{"formula": "a-SbTeS (atomic ratio Sb:Te:S = 16:57:27)", "xc": "r²SCAN+rVV10", "remark": "a learned potential made the glass", "density [g/cm³]": 5.10}
{"formula": "FeZr metallic glass (atomic ratio Fe:Zr = 87:13)", "xc": "r2SCAN", "remark": "a learned potential made the glass", "density [g/cm³]": 7.50}
{"formula": "a-GeTe (atomic ratio Ge:Te = 11:89)", "xc": "r²SCAN+rVV10", "remark": "a learned potential made the glass", "density [g/cm³]": 5.62}
{"formula": "a-In24.7Si8.2Ge4.5O62.5", "xc": "r²SCAN+rVV10", "remark": "a learned potential made the glass", "density [g/cm³]": 5.57}
{"formula": "amorphous Co72B11Nb9Ta8", "xc": "r2SCAN", "remark": "a learned potential made the glass", "density [g/cm³]": 9.673, "mean coordination": 12.27, "mean bond length [Å]": 2.530, "formation energy [eV/atom]": 0.020}
{"formula": "a-Hf30.5Zr5O51.6N12.9", "xc": "r²SCAN+rVV10", "remark": "a learned potential made the glass", "density [g/cm³]": 9.039, "Young's modulus [GPa]": 144.440, "mean coordination of the cations": 6.117, "mean bond length [Å]": 2.122, "formation energy [eV/atom]": -3.264}
{"formula": "amorphous Zr57Al43 oxide", "xc": "r²SCAN+rVV10", "remark": "a learned potential made the glass", "density [g/cm³]": 4.590, "Young's modulus [GPa]": 139.028, "mean coordination of the cations": 5.617, "mean bond length [Å]": 2.011, "formation energy [eV/atom]": -3.472}
{"formula": "a-Ta16.9Zn6.2Ti5.5Ge3.9O67.4", "xc": "r²SCAN+rVV10", "remark": "a learned potential made the glass", "density [g/cm³]": 6.55}
{"formula": "a-Fe–Co–Zr–B (60 at.% Fe, 28 at.% Co, 6 at.% Zr and 6 at.% B)", "xc": "r2SCAN", "remark": "a learned potential made the glass", "density [g/cm³]": 7.79}
{"formula": "a-GeAsSbTe (atomic ratio Ge:As:Sb:Te = 30:12:13:45)", "xc": "r²SCAN+rVV10", "remark": "a learned potential made the glass", "density [g/cm³]": 5.51}
{"formula": "amorphous Mo54B40P6", "xc": "r2SCAN", "remark": "a learned potential made the glass", "density [g/cm³]": 8.18}
{"formula": "a-Bi14Ta4.2Te16.8O65", "xc": "r²SCAN+rVV10", "remark": "a learned potential made the glass", "density [g/cm³]": 7.10}
{"formula": "a-Si23.4Ba11.3Zr4.3O49.4N11.6", "xc": "r²SCAN+rVV10", "remark": "a learned potential made the glass", "density [g/cm³]": 3.896, "Young's modulus [GPa]": 74.212, "mean coordination of the cations": 5.278, "mean bond length [Å]": 2.223, "formation energy [eV/atom]": -2.808}
{"formula": "a-SbTeS (atomic ratio Sb:Te:S = 49:32:19)", "xc": "r²SCAN+rVV10", "remark": "a learned potential made the glass", "density [g/cm³]": 5.48}
{"formula": "a-Hf20.6Y14.5Al3.1O50N11.7", "xc": "r²SCAN+rVV10", "remark": "a learned potential made the glass", "density [g/cm³]": 7.438, "Young's modulus [GPa]": 129.639, "mean coordination of the cations": 5.970, "mean bond length [Å]": 2.178, "formation energy [eV/atom]": -3.317}
{"formula": "amorphous Si52La25Zr23 oxide", "xc": "r²SCAN+rVV10", "remark": "a learned potential made the glass", "density [g/cm³]": 4.17}
{"formula": "amorphous Ti53Zr47", "xc": "r2SCAN", "remark": "a learned potential made the glass; some cells are partly ordered", "density [g/cm³]": 5.63}
{"formula": "a-Si21.2P6.6B3Al2.3O66.9", "xc": "r²SCAN+rVV10", "remark": "a learned potential made the glass", "density [g/cm³]": 2.283, "Young's modulus [GPa]": 63.032, "mean coordination of the cations": 3.950, "mean bond length [Å]": 1.596, "formation energy [eV/atom]": -2.777}
{"formula": "a-Si26.7Y8O65.3", "xc": "r²SCAN+rVV10", "remark": "a learned potential made the glass", "density [g/cm³]": 2.914, "Young's modulus [GPa]": 67.909, "mean coordination of the cations": 4.498, "mean bond length [Å]": 1.838, "formation energy [eV/atom]": -3.155}
{"formula": "amorphous Sb38Ge27S35", "xc": "r²SCAN+rVV10", "remark": "a learned potential made the glass", "density [g/cm³]": 4.682, "Young's modulus [GPa]": 30.407, "mean coordination": 2.947, "mean bond length [Å]": 2.556, "formation energy [eV/atom]": -0.057}
{"formula": "a-Al25.1Hf11.7Si5O32.6N25.6", "xc": "r²SCAN+rVV10", "remark": "a learned potential made the glass", "density [g/cm³]": 5.43}
{"formula": "CoNbFe metallic glass (atomic ratio Co:Nb:Fe = 68:18:14)", "xc": "r2SCAN", "remark": "a learned potential made the glass; some cells are partly ordered", "density [g/cm³]": 8.73}
{"formula": "a-Si21B6.9Ge6.6O65.5", "xc": "r²SCAN+rVV10", "remark": "a learned potential made the glass", "density [g/cm³]": 2.449, "Young's modulus [GPa]": 53.202, "mean coordination of the cations": 3.797, "mean bond length [Å]": 1.605, "formation energy [eV/atom]": -2.643}
{"formula": "amorphous Sn38Ga32In30 oxide", "xc": "r²SCAN+rVV10", "remark": "a learned potential made the glass", "density [g/cm³]": 6.31}
{"formula": "ZrTa metallic glass (atomic ratio Zr:Ta = 58:42)", "xc": "r2SCAN", "remark": "a learned potential made the glass", "density [g/cm³]": 10.090, "mean coordination": 12.48, "mean bond length [Å]": 3.117, "formation energy [eV/atom]": 0.171}
{"formula": "amorphous Al75Si25 oxide", "xc": "r²SCAN+rVV10", "remark": "a learned potential made the glass", "density [g/cm³]": 3.01}
{"formula": "a-AsSbTeS (atomic ratio As:Sb:Te:S = 16:13:11.4:59.6)", "xc": "a learned potential", "density [g/cm³]": 3.660, "number density [atoms/nm³]": 35.876}
{"formula": "NiCuSi metallic glass (atomic ratio Ni:Cu:Si = 76:11:13)", "xc": "r2SCAN", "remark": "a learned potential made the glass; some cells are partly ordered", "density [g/cm³]": 8.44}
{"formula": "a-GeTe (atomic ratio Ge:Te = 28:72)", "xc": "r²SCAN+rVV10", "remark": "a learned potential made the glass", "density [g/cm³]": 5.44}
{"formula": "FeSiBP metallic glass (atomic ratio Fe:Si:B:P = 70:7:5:18)", "xc": "r2SCAN", "remark": "a learned potential made the glass", "density [g/cm³]": 6.83}
{"formula": "a-In22.4Sn13.1Ga1.9O62.6", "xc": "r²SCAN+rVV10", "remark": "a learned potential made the glass", "density [g/cm³]": 6.63}
{"formula": "MoSi metallic glass (atomic ratio Mo:Si = 67:33)", "xc": "r2SCAN", "remark": "a learned potential made the glass; some cells are partly ordered", "density [g/cm³]": 8.20}